Calculated properties

[PET-OMat-S (machine-learned potential)] Al₈Mn₄Zr (I4/mmm): elastic modulus C44 = 73.02 GPa, ν_VRH = 0.223
[CHGNet 0.3.0 (machine-learned potential)] Ru₂BiMnO₆ (R3) (remark: doubtful: it relaxed to a cell whose proportions differ from the given one's by over 8%): elastic modulus C44 = 27.42 GPa, maximum phonon frequency at Γ (simulation cell) = 502.1 cm⁻¹, ν_VRH = 0.407, aggregate compressional wave velocity VP = 4.611 km/s, aggregate shear-wave velocity VS = 1.829 km/s, Debye characteristic temperature from elastic data = 269.9 K
[PBE] AlGaIn₂Sb₄ (R3m) (remark: doubtful): elastic modulus C44 = 19.02 GPa, ν_VRH = 0.287, Vickers hardness HV from an empirical formula = 3.063 GPa, aggregate compressional wave velocity VP = 3.660 km/s, aggregate shear-wave velocity VS = 2.000 km/s, Debye characteristic temperature from elastic data = 206.4 K
[PET-OMat-S (machine-learned potential)] Co₃Mn (P4/mmm): elastic modulus C44 = 129.8 GPa, ν_VRH = 0.286, aggregate compressional wave velocity VP = 5.418 km/s, aggregate shear-wave velocity VS = 2.967 km/s, Debye characteristic temperature from elastic data = 437.4 K